molybdenum ditelluride, nanosheet by DFT (PBE) -> mean nearest-neighbour distance 2.736 Å, thickness between the outermost atoms 3.619 Å, lattice constant a 3.554 Å, Mo-site bond length averaged over the 6 nearest neighbours 2.736 Å
cubic cadmium antimonide (space group F-43m, cubic) by PET-OMat-S (machine-learned potential) -> heat of formation 0.17 eV per atom; vs lab value: CdSb (Pbca): formation enthalpy = -15.1 kJ/mol (298 K)